Formula & Case & Functional & Remark & Energy to press the molecule through the layer, relative to the gas [eV] \\
\hline
H₂ adsorbed on Ru(0001) with an F precoverage of 11.8 nm⁻² & slab area 1.02 × 10⁻¹⁴ cm² per cell & optB88-vdW//rev-vdW-DF2 & a rough estimate, and no saddle & 0.25 \\
H₂ adsorbed on the Si-terminated TaSi₂(101̄2) surface pre-covered by 9.2 Cl nm⁻² & slab area 1.53 × 10⁻¹⁴ cm² per cell & optB88-vdW//rev-vdW-DF2 & may include a further rebuilding of the surface; the layer is metastable; a rough estimate, and no saddle & 0.67 \\
AlH(CH3)2 adsorbed on Al/Co-terminated CoAl(110) precovered with 6.6 CH3 per nm² & 0.91 nm² cell & RPBE//rev-vdW-DF2 & a rough estimate, and no saddle & 0.84 \\
MoBr₄ on Si-terminated tetragonal MoSi₂(112) with 6.5 CH₃ nm⁻² preadsorbed & slab area 1.24 × 10⁻¹⁴ cm² per cell & r2SCAN+rVV10//rev-vdW-DF2 & the layer has a lower arrangement that the search missed; may include a further rebuilding of the surface; a rough estimate, and no saddle; the path's top lies elsewhere & 0.25 \\
NbCl₅ adsorbed on the CH₃-precovered Si-terminated NbSi₂(101̄2) surface (6.5 CH₃/nm²) & slab area 1.53 × 10⁻¹⁴ cm² per cell & r2SCAN+rVV10//rev-vdW-DF2 & may include a further rebuilding of the surface; a rough estimate, and no saddle; the path's top lies elsewhere & 0.67 \\
TiF₄ adsorbed on the CH₃-precovered Al-terminated Al₃Ti(110) surface (7.1 CH₃/nm²) & slab area 1.4 × 10⁻¹⁴ cm² per cell & optB88-vdW//rev-vdW-DF2 & the layer has a lower arrangement that the search missed; the search may have missed a lower arrangement of the layer; the layer is metastable; a rough estimate, and no saddle & 0.42 \\